formula; space group; case; theory; remark; result
CH3C(CH2)CH3(ads) → CH3C(CH2)CH2(ads) + H(ads) on the Ru(10-15) surface; -; -; harmonic transition-state theory on RPBE//rev-vdW-DF2; -; "log10 of the forward rate constant in s⁻¹ (200 °C) 12.0; log10 of the forward rate constant in s⁻¹ (300 °C) 12.1; log10 of the forward rate constant in s⁻¹ (400 °C) 12.2; log10 of the backward rate constant in s⁻¹ (300 °C, per site at unit coverages) 6.9; log10 of the reaction probability per collision from the gas (300 °C) 0.0"
cleavage of the Ge–Si bond by HF in water for the Ge(GeH3)(SiH3)(OH)-SiH3 cluster model of SiGe; -; 3 extra explicit H2O, [etchant] = 1 M, direct, adduct-free alternative to the lowest pathway found; LC-ωPBE-D3(BJ)/SMD//B3LYP-D4; "this method missed its lab check; ωB97M-V's barriers for Ge and SiGe are far above those from measured etch rates"; Gibbs energy barrier at 25 °C (largest rise from the reactants or any minimum reached first) 173.9 kJ/mol
silanol-terminated SiO2(101) in the α-cristobalite structure, αOH = 4.9 OH/nm² (single silanols only); -; "reaction O-AlMe2* + H → O-AlMe* + CH4 (ligand's removal by a hydrogen atom; following O-H* + AlMe3 → O-AlMe2* + CH4; the grafted Al is bonded to one O and one OH of the surface), lateral cell area of 1.63 nm²"; transition-state theory on HSE06-D3(BJ)//r²SCAN+rVV10; not checked against measurements; "log10 of the rate of crossing the barrier in s⁻¹ (from the gas at 1 Torr, per free site, 100 °C) -6.6; log10 of the rate of crossing the barrier in s⁻¹ (from the gas at 1 Torr, per free site, 200 °C) -4.3; log10 of the rate of crossing the barrier in s⁻¹ (from the gas at 1 Torr, per free site, 300 °C) -2.8; log10 of the rate of crossing the barrier in s⁻¹ (from the gas at 1 Torr, per free site, 400 °C) -1.7"
elementary step cyclo[C(CHCH)CHCHCHCH]* + O* -> cyclo[C(CHC)CHCHCHCH]* + OH* on the Ni(111) surface; -; -; harmonic transition-state theory on rev-vdW-DF2; this method missed its lab check on barriers; "log10 of the forward rate constant in s⁻¹ (200 °C, per site at unit coverages) 1.0; log10 of the forward rate constant in s⁻¹ (300 °C, per site at unit coverages) 3.1; log10 of the forward rate constant in s⁻¹ (400 °C, per site at unit coverages) 4.7; log10 of the backward rate constant in s⁻¹ (300 °C, per site at unit coverages) 4.6"
polar Pca2₁ ZrO2 with cation-site fractions of 6.25% Al and 6.25% Ta; -; (001) layer biaxially strained by 0%, one Zr28Al2Ta2O64 quasirandom cell, no configurational averaging; DFT (LDA); not checked against measurements; "lattice constant a 5.208 Å; lattice constant b 4.977 Å; lattice constant c 5.006 Å"
Sr3Hg2; P4/mbm; r2SCAN structure; LAK + Boltzmann transport with a constant mean free path; "the same calculation in r2SCAN missed its lab check; a lower, magnetic state may exist; the mean Hall coefficient's sign depends on the scattering that is assumed"; "ordinary weak-field Hall coefficient at 295 K (negative if electron-like) (field along a) -4.42 ×10⁻¹⁰ m³/C; ordinary weak-field Hall coefficient at 295 K (negative if electron-like) (field along c) 4.46 ×10⁻¹⁰ m³/C; ordinary weak-field Hall coefficient at 295 K (negative if electron-like) (averaged over directions) -1.46 ×10⁻¹⁰ m³/C"
the gas-phase dissociative electron attachment e⁻ + MnOF2 → MnF2⁻ + O; -; -; ωB97M-V//ωB97X-D3(BJ); "not checked against measurements; unsure, as CCSD(T) disagrees"; thermochemical threshold energy at 0 K 1.21 eV
tetragonal (P42/nmc) HfO2 with Al on 6.25% of the cation sites and compensating vacancies on 1.56% of the O sites; -; clamped to the polar phase's (001) plane at -1% biaxial strain, in its own lowest orientation, one quasi-random Hf30Al2O63 cell; DFT-PBEsol; "the same calculation in r2SCAN+rVV10 missed its lab check; the tetragonal cell is distorted, and is tetragonal only on average"; energy relative to the polar Pca21 film 26.5 meV per formula unit
bare Ir(111); -; F atom (bonded to C) of intact adsorbed CF, coverage 0.98 per nm²; PBEsol ΔSCF on r²SCAN+rVV10 geometries; not checked against measurements; core-level F 1s binding-energy shift (relative to F bonded to H in gaseous HF, after adding the adsorbate-free surface's work function) -2.91 eV
Cl-loss channel forming NbF2Cl2⁻ in DEA to gaseous NbF2Cl3; -; -; B2GP-PLYP-D3(BJ)//ωB97X-D3(BJ); "not checked against measurements; a ground state's spin is unsure"; thermochemical threshold energy at 0 K 1.42 eV
HfO2 (polar orthorhombic Pca2₁) doped with Sr on 3.12% of the cation sublattice and charge-balanced by vacancies on 1.56% of O sites; -; epitaxially strained to the (001) plane of the polar phase at -2% biaxial strain, in its own lowest-energy orientation, single Hf31SrO63 SQS; HSE06 on r²SCAN+rVV10 geometries; not checked against measurements; calculated band gap (counting any defect levels) 5.3 eV
bond scission of adsorbed SiBr3CH3 that gives SiBr3* and CH3* on the Si-terminated (10-12) surface of NbSi2; -; -; harmonic transition-state theory on RPBE//rev-vdW-DF2; "only an estimate, as no saddle converged; further bonds break past the saddle; the reactant is unbound in this method, so this means little"; "log10 of the forward rate constant in s⁻¹ (200 °C) -6.2; log10 of the forward rate constant in s⁻¹ (300 °C) -2.8; log10 of the forward rate constant in s⁻¹ (400 °C) -0.5"